| compound | functional | result |
|---|---|---|
| a single Mo adatom on monolayer 1T-HfS2 | r2SCAN+rVV10 | closest S separation at the energetically most favourable adsorption site 2.32 Å; vertical adatom height in the most favourable adsorption site, referenced to the clean surface's outermost atom 0.75 Å; Bader charge at the most stable site 0.68 e; adatom spin moment magnitude (Hirshfeld) at the preferred adsorption site 0.00 Bohr magnetons |
| single Pd atom adsorbed on monolayer MoS<sub>2</sub> | r2SCAN+rVV10 | distance to the closest S atom at the transition state for the easiest surface hop 2.30 Å; perpendicular height at the transition state for the most favourable hop, referenced to the clean surface's highest atom 1.61 Å; Bader charge at the transition state of the lowest-barrier hop 0.22 e; magnitude of the adatom's Hirshfeld spin moment at the transition state of the lowest-barrier hop 0.00 Bohr magnetons |